Calculated properties

Crystal, System, Method, Remark, Result
clean (110) facet of Mo, "reaction C4H11OSi* → CH3* + C3H8OSi* at a full inhibitor layer of methoxytrimethylsilane (bound by SiMe3(OMe) → SiC4H11O* + ½ H2; 2.6 per nm²), simulation cell cross-section 1.54 nm²", transition-state theory on r2SCAN+rVV10, this method missed its lab check on layers' densities and losses; a higher saddle may lie on the way; other bonds change too; the products may lie far above their lowest places; with estimated vibrations, log10 of the reverse rate constant in s⁻¹ (250 °C) 6.5
pristine TiN(100), "reaction [C8H17O3P]H* + MoCl5 → [C8H17O3P]MoCl4* + HCl at a full inhibitor layer of octylphosphonic acid (bound by OctPO3H2 → PC8H18O3* + ½ H2; 5.0 per nm²), less one molecule per cell,, supercell area 1.78 nm², p_gas = 10 Pa", transition-state theory on optB88-vdW//r2SCAN+rVV10, not checked against measurements; an unconfirmed saddle; each molecule is taken to wait as the bound ion; with estimated vibrations, log10 of the reverse rate constant in s⁻¹ (400 °C) 7.3; log10 of the reaction probability per collision (400 °C) -7.7
"W(110), with half a layer of O in threefold hollows (2×1)", "reaction Ru(tmm)(CO)3 → Ru(tmm)(CO)2* + CO* (Ru(tmm)(CO)3 = tricarbonyl(trimethylenemethane)ruthenium), 1.13 nm² cell, gas at 10 Pa", transition-state theory on rev-vdW-DF2//r2SCAN+rVV10, "this method missed its lab check on sticking probabilities; a lower path may exist; a lower, reacted state exists; the saddle may be that of another motion", log10 of the reverse rate constant in s⁻¹ (250 °C) 8.4
clean (0001) facet of Ru, "reaction C4H7O2* + H2O → nPrCOOH + OH* at a full inhibitor layer of butanoic acid (bound by nPrCOOH → C4H7O2* + ½ H2; 6.3 per nm²), supercell area 1.57 nm², p_gas = 10 Pa", transition-state theory on rev-vdW-DF2//r2SCAN+rVV10, r2SCAN+rVV10 missed its lab check on layers' densities and losses; the saddle may be that of another motion, log10 of the reverse rate constant in s⁻¹ (250 °C) 12.5; log10 of the reaction probability per collision (250 °C) -9.5